Calculations on the reaction O-[C3H9Si]* + SiH2I2 → O-SiH2I* + [C3H9Si]I at a full inhibitor layer of (dimethylamino)trimethylsilane (bound by SiMe3(NMe2) + H* → SiC3H9* + C2H7N; 2.8 per nm²), less one molecule per cell, on amorphous SiO2 with 4.1 OH per nm² (1.45 nm² cell, gas at 10 Pa) with transition-state theory on rev-vdW-DF2//r²SCAN+rVV10 (remark: not checked against measurements; one patch of a glass that a learned potential made; the slab has a lower form; with estimated vibrations) yield a log10(net TOF / s⁻¹) at 250 °C, without competing reactions of -19.1, a log10(net TOF / s⁻¹) at 400 °C, without competing reactions of -15.0 and a log10(net TOF / s⁻¹) at 550 °C, without competing reactions of -12.5.
Calculations on the reaction HfCl4 → HfCl3* + Cl* on a-HfO2 surface covered with fluorine at 6.7 atoms/nm² (1.19 nm² periodic slab, gas held at 10 Pa) with transition-state theory on optB88-vdW//r²SCAN+rVV10 (remark: r2SCAN+rVV10 missed its lab check on sticking probabilities; a lower path may exist; an unconfirmed saddle; includes a rearrangement of the surface; one patch of a glass that a learned potential made; the product can fall back, so it assumes a further step that takes 1 s; the saddle may be that of another motion; the slab has a lower form; with estimated vibrations) yield a log10(net TOF / s⁻¹) at 150 °C, without competing reactions of 0.8, a log10(net TOF / s⁻¹) at 250 °C, without competing reactions of 0.6, a log10(net TOF / s⁻¹) at 350 °C, without competing reactions of -0.7 and a log10(net TOF / s⁻¹) at 450 °C, without competing reactions of -2.4.
Calculations on the reaction TiBr4 → TiBr3* + Br* at a full inhibitor layer of butanethiol (bound by BuSH → C4H9S* + ½ H2; 5.6 per nm²), less one molecule per cell, on TiN (100), bare (1.78 nm² periodic slab, gas held at 10 Pa) with transition-state theory on r²SCAN+rVV10 (remark: not checked against measurements; an unconfirmed saddle; other bonds change too; the inhibitors move aside, over an unknown barrier; the product can fall back, so it assumes a further step that takes 1 s; the reference layer relaxed to a lower form; with estimated vibrations) yield a log10(net TOF / s⁻¹) at 250 °C, without competing reactions of -7.2, a log10(net TOF / s⁻¹) at 400 °C, without competing reactions of -8.5 and a log10(net TOF / s⁻¹) at 550 °C, without competing reactions of -9.3.
Calculations on the reaction C4H9S* → C4H9* + S* at a full inhibitor layer of butanethiol (bound by BuSH → C4H9S* + ½ H2; 6.1 per nm²) on bare Cu(111) (1.48 nm² cell) with transition-state theory on rev-vdW-DF2//r²SCAN+rVV10 (remark: r2SCAN+rVV10 missed its lab check on layers' densities and losses; the product can fall back, so it assumes a further step that takes 1 s; the products may lie far above their lowest places; with estimated vibrations) yield a log10(net TOF / s⁻¹) at 150 °C, without competing reactions of -14.9.
With transition-state theory on optB88-vdW//r²SCAN+rVV10, we obtain for the reaction [C4H10O3Si]H* + RuO4 → [C4H10O3Si]ORuO2(OH)* at a full inhibitor layer of butyltrihydroxysilane (bound by Si(nBu)(OH)3 → SiC4H11O3* + ½ H2; 5.1 per nm²) on bare Ru(0001) surface (1.57 nm² periodic slab, gas held at 10 Pa) (remark: not checked against measurements; the adsorbed precursor is ionized, so this holds only at about one per cell; with estimated vibrations) a log10(net TOF / s⁻¹) at 150 °C, without competing reactions of -6.7, a log10(net TOF / s⁻¹) at 250 °C, without competing reactions of -5.6 and a log10(net TOF / s⁻¹) at 350 °C, without competing reactions of -4.7.